First-principles data

According to PBE0-D3(BJ), gaseous CH3N(CH3)CH2CH2NCH2 has a dipole moment (magnitude) of 1.56 D, a HOMO energy of -6.25 eV, a calculated frontier orbital energy gap of 5.88 eV, a ZPVE of 448.5 kJ/mol and a standard entropy S° at 298 K of 377 J/(mol K).
At the LAK on r²SCAN geometries level, an O atom (bonded to 1 Ga and 3 Zn at 1.90 to 2.10 Å) in amorphous phase of In-Ga-Zn-O with 1:2:1 cation stoichiometry (defect-free, quenched sample 2) (remark: such values missed their lab check; a learned potential made the glass) shows an electric quadrupole coupling constant C_Q of the O-17 nucleus of 2.12 MHz.
At the r2SCAN meta-GGA level, a single H atom trapped in an O vacancy in low-density amorphous InGaZnO$_4$ (5.24 g cm⁻³) (charge +1, with H bonded to In at 1.80 Å, Zn at 2.17 Å, and 2.65 Å from the nearest O) (remark: a learned potential made the glass; this method's wavenumbers just missed their lab check) shows a highest harmonic wavenumber of H of 1466 cm⁻¹ and a QTAIM charge of H of -0.42 e.
At the B2GP-PLYP-D3(BJ)//ωB97X-D3(BJ) level, gaseous RuF2Cl2⁺ (doublet, cation of: dichlorodifluororuthenium) shows a relative electronic energy of the quartet state (doublet = 0) of 0.20 eV.